* Ag10SbPS8 in Cm: LDA (remark: doubtful: it includes the strain energy of another functional's geometry) heat of formation -0.12 eV atom⁻¹
* NiTe2, (10-10) film, about 10 Å thick, with Cl for the outermost Te: PBEsol ⟨dNN⟩ 2.452 Å, thickness between the outermost atoms 8.570 Å, nearest-neighbour distance from a substitution site to the rest of the slab 2.356 Å
* CoIrRu in Imm2: PBE net magnetization 0.27 μB per atom
* Ga2NP(11-20) slab in P3m1, 5.3 Å film: vdW-DF-C09 CBM depth below vacuum 4.29 eV
* B2NP(11-20) slab in P3m1, 4.3 Å film: optB88-vdW IP 5.69 eV
* YLaO3 in P3m1: PBE (remark: doubtful: it includes the strain energy of another functional's geometry) heat of formation -3.46 eV atom⁻¹
* Nb2C in P-3m1, N substituting for C, under -1% of biaxial strain in the (0001) plane, 11.1% N: revPBE density of states within about 0.4 eV of the Fermi energy 0.454 states/eV per atom
* MoAs in P6_3/mmc, neutral vacancy on the Mo sublattice (site 1 of 2), 32-atom cell: r2SCAN average nearest-neighbor outward relaxation at the defect site -0.062 Å, maximum atomic displacement in the host lattice 0.065 Å